Simulation summary

Formula & System & Theory & Remark & Result \\
\hline
(112) slab of tetragonal MoSi2 with one Zn atom substituted at the Mo site 1.1 Å below its Si-terminated surface & Zn displaced from the lattice site after relaxation & RPBE on rescaled rev-vdW-DF2 geometries & the same calculation in rev-vdW-DF2 missed its lab check on pure metals; metastable, as a structure with a displaced host atom lies lower & substitution energy (Zn taken from solid Zn, Mo returned to solid Mo) 2.74 eV; segregation energy (from the like site 5.0 Å deep, negative if this site is favored) -0.60 eV \\
single Hf-for-Sc substitution 4.9 Å under the mixed Al–Sc termination of Al3Sc(111) & - & RPBE on rescaled rev-vdW-DF2 geometries & the same calculation in rev-vdW-DF2 missed its lab check on pure metals & substitution energy (Hf taken from solid Hf, Sc returned to solid Sc) 0.11 eV \\
Ti_Rh in the first atomic plane of stepped Rh(211) & - & rev-vdW-DF2 & this method missed its lab check on pure metals & substitution energy (Ti taken from solid Ti, Rh returned to solid Rh) -2.18 eV; segregation energy (from the like site 4.5 Å deep, negative if this site is favored) 0.07 eV \\
substitutional Zn at a lattice site 2.0 Å below the ferromagnetic Ni(111) surface & - & RPBE on rescaled rev-vdW-DF2 geometries & the same calculation in rev-vdW-DF2 missed its lab check on pure metals & substitution energy (Zn taken from solid Zn, Ni returned to ferromagnetic solid Ni) -0.41 eV; segregation energy (from the like site 4.0 Å deep, negative if this site is favored) -0.07 eV \\